DFT results

Crystal & Symmetry & Theory & Result \\
\hline
Co2NbSn & Fm-3m & DFT (r2SCAN) & Co-projected ⟨ω$_{ph}$⟩ 182 cm^-1; Nb-projected ⟨ω$_{ph}$⟩ 172 cm^-1; Sn-projected ⟨ω$_{ph}$⟩ 154 cm^-1 \\
Te$_2$O$_5$ & P2$_1$, monoclinic & DFT (r2SCAN) & Te-projected ⟨ω$_{ph}$⟩ 218 cm^-1; O-projected ⟨ω$_{ph}$⟩ 450 cm^-1 \\
Ir2S3 & Pbcn & DFT (r2SCAN) & Ir-projected ⟨ω$_{ph}$⟩ 156 cm^-1; S-projected ⟨ω$_{ph}$⟩ 360 cm^-1 \\
Mg3Se2S & Immm & DFT (r2SCAN) & Mg-projected ⟨ω$_{ph}$⟩ 207 cm^-1; Se-projected ⟨ω$_{ph}$⟩ 138 cm^-1; S-projected ⟨ω$_{ph}$⟩ 212 cm^-1 \\